HSE06 hybrid DFT predicts that MoRu2Ni2 [I4mm] (remark: without LO-TO splitting) has a highest optical phonon frequency at Γ of 251 cm⁻¹.
HSE06 hybrid DFT predicts that Ba2MnZn2As2O2 [I4/mmm] (+0.5% biaxial strain in the (001) plane) has a magnetization M of 0.6 μB per atom.
rev-vdW-DF2 predicts that Mg2ZnN2 [I4/mmm] (remark: doubtful: it includes the strain energy of another functional's geometry) has a ΔE_f of -0.6 eV per atom.
HSE06 hybrid DFT gives L12 AlCu3 [Pm-3m] a N(E) within ~0.2 eV of E_F of 0.239 states/eV per atom and a mean Fermi speed of 13.25 10⁵ m/s.
r2SCAN meta-GGA gives CsRbLi2TiSe4 [P2] a lowest optical-branch frequency at the BZ center (negative for an imaginary mode) of 23.21 cm⁻¹.
DFT-LDA predicts that NiAgTe [P4/nmm] has a volume of 17 Å3/atom.
r2SCAN meta-GGA predicts that Pd3Cu2AuIn6 [R-3] has a volume of 20 Å3/atom.
r2SCAN meta-GGA gives PdCu5 [Cmmm] a calculated bandgap of 0.0 eV.
HSE06 hybrid DFT predicts that SrPbF6 [R-3] (on the lattice of SrSnF6) has a lowest optical-branch frequency at the BZ center (negative for an imaginary mode) of 45.41 cm⁻¹.
GGA-PBEsol gives WPt [Pmma] an isotropic aggregate V_S of 2.816 km/s and a θ_D from elastic constants of 378.5 K.
MACE-MPA-0 (machine-learned potential) gives NbPtCu4 [F-43m] (-0.8% biaxial strain in the (110) plane) a strain-induced change in total energy of 1.694 meV/atom and a mean in-plane stress (negative in compression) of -2.642 GPa.
GGA-PBEsol predicts that Ga3AlSb3As [Pm] has a bulk modulus B of 55 GPa.
r2SCAN+SOC predicts that Ba2PbS3 [P-3m1] has a ΔE_f of -1.8 eV per atom.
SevenNet-0 (machine-learned potential) predicts that V2WRu [Fm-3m] (at 3 GPa) (remark: without LO-TO splitting) has a highest optical phonon frequency at Γ of 174 cm⁻¹.
optB88-vdW predicts that LiCuSc2S4 [I-42m] has a ΔE_f of -1.6 eV per atom.
r2SCAN+D3(BJ)-ATM+SOC gives Cs5HBr3F [Cm] (remark: doubtful: it includes the strain energy of another functional's geometry) a ΔE_f of -1.9 eV per atom.
PET-OMAD-S (machine-learned potential) predicts that TaRh [P4/mmm] has a modulus of rigidity (Hill average) of 81.04 GPa, a VRH-averaged elastic modulus E of 218.0 GPa, a C11 of 379.7 GPa, a C12 of 117.1 GPa, a C13 of 187.0 GPa and a C33 of 380.7 GPa.
HSE06 hybrid DFT predicts that Mn3GaN [P-4m2] (on the lattice of Mn3AgN) has a calculated bandgap of 0.0 eV.
HSE06 hybrid DFT predicts that Co2SbAsTe2 [P2_1] (remark: without LO-TO splitting) has a highest optical phonon frequency at Γ of 294 cm⁻¹.
N12-SX gives ordered ScSi0.5Ge0.5 [Amm2] (+1.12% shear strain between [010] and [001]) a N(E) within ~0.2 eV of E_F of 0.367 states/eV per atom and a mean Fermi speed of 6.203 10⁵ m/s.
r2SCAN+D3(BJ) predicts that SrRu2Ge2 [I4/mmm] has a N(E) within ~0.4 eV of E_F of 0.448 states/eV per atom.
DD-r2SCANH gives Hf2PtSe6 [R-3] a calculated lowest direct band-gap energy E_dir of 1.755 eV.
HSE06 hybrid DFT gives La2Rh [R-3m] (-2.4% biaxial strain in the (0001) plane) a volume of 32 Å3/atom.
HSE06 hybrid DFT gives Ag4PbSiS6 [Cm] an electron effective mass of 0.22 m_e.
GGA-PBEsol predicts that Sc2IrCu [Fm-3m] has a N(E) within ~0.2 eV of E_F of 0.590 states/eV per atom and a mean Fermi speed of 4.833 10⁵ m/s.
B3PW91 gives BaCuAgO2 [C2/c] a calculated bandgap of 3.5 eV.
r2SCAN meta-GGA gives ZrPdNiGe [F-43m] a volume of 15 Å3/atom.
PET-OMAD-S (machine-learned potential) gives RbTlIn2Cl4 [P2/m] (+2.4% biaxial strain in the (010) plane) a strain-induced change in total energy of 2.932 meV/atom and a mean in-plane stress (negative in compression) of 0.599 GPa.
HSE06 hybrid DFT predicts that Ti3Fe2Zn [P4/mmm] (at 2.5 GPa) has a volume of 13 Å3/atom.
GGA-PBEsol gives Ca2PCl [R-3m] a static dielectric constant ε_0 of 14.
PBEsol+SOC predicts that NaICl6 [R-3] has a ΔE_f of -0.6 eV per atom.
GGA-PBEsol predicts that NaLaSnO4 [P4/nmm] (remark: without LO-TO splitting) has a highest optical phonon frequency at Γ of 720 cm⁻¹.